Computed values

| Formula | System | Theory | Remark | Reaction energy (final less initial state) [eV] |
|---|---|---|---|---|
| missing O atom near the interface of amorphous Al2O3 with amorphous SiO2 | 6.1 Å into the amorphous SiO2 from interface 1, total charge 0, reaction: among the atoms of Si-Si + a free H atom, a step that forms Si-H | DFT-HSE06 | one path at one site in one model; not checked against measurements | -3.38 |
| oxygen vacancy near the interface of (0001)-oriented Al0.25Ga0.75N with Al2O3 | 1.1 Å into the amorphous Al2O3 from interface 2, the N face, (000-1), of Al0.25Ga0.75N against Al2O3, total charge +2, reaction: among the atoms of H in the O vacancy + H on a nearby anion, a step that breaks Al-O, Al-O, O-Al and O-H and forms O-H | DFT-HSE06 | one path at one site in one model; not checked against measurements | -0.34 |
| Si dangling bond back-bonded to two Si and one O near the HfSiO4/Si(001) interface | 0.7 Å into the Si from interface 1, the upper (001) face of Si against HfSiO4, total charge 0, reaction: among the atoms of Si• + HCl, a step that breaks O-Hf and O-H and forms Si-H and Si-Cl | r2SCAN+rVV10 | one path at one site in one model; the start was held apart, and is no minimum; not checked against measurements | -0.84 |
| •Ge≡Ge3 defect near the HfO2/Ge(001) interface | 0.6 Å into the Ge from interface 1, the upper (001) face of Ge against HfO2, total charge 0, reaction: Ge-H → bare Ge + H in a nearby bond | DFT-r2SCAN | one path at one site in one model; not checked against measurements | 1.14 |
| O vacancy near the monoclinic-HfO2(001)/amorphous-SiO2 interface | 2.2 Å into the amorphous SiO2 from interface 1, total charge 0, reaction: among the atoms of Si-Si + NH3, a step that breaks Si-Si and N-H and forms Hf-O, Hf-N, Hf-O, Si-O and Si-H | r2SCAN+rVV10 | one path at one site in one model; not checked against measurements | -2.31 |
| unsaturated Si bond (back bonds to two Si and one O) near SiO2/Si(001), model 3 | 0.7 Å into the Si from interface 2, total charge -1, reaction: Si-H + H in a bond of the channel → bare Si + H2 | DFT-r2SCAN | one path at one site in one model; the bonds that change differ from those named; the products have a lower arrangement; the same calculation in HSE06 missed its lab check | 0.86 |
| Si dangling bond back-bonded to two Si and one O near the Al2O3/Si(001) interface | 0.6 Å into the Si from interface 2, the lower (001) face of Si against Al2O3, total charge 0, reaction: Si• + HF → Si-F + H | DFT-HSE06 | one path at one site in one model; the released atom ends up bonded, not free; an end point may not be fully relaxed; the path dips below its start; not checked against measurements | -0.70 |
| threefold-coordinated Ge with two Si and one Ge neighbours and an unpaired dangling bond, near SiO2 on relaxed Si0.5Ge0.5(001) | 1.4 Å into the Si0.5Ge0.5 from interface 1, total charge 0, reaction: Ge• + H2O → Ge-OH + H | RPBE | one path at one site in one model; the released atom ends up bonded, not free; not checked against measurements | 0.80 |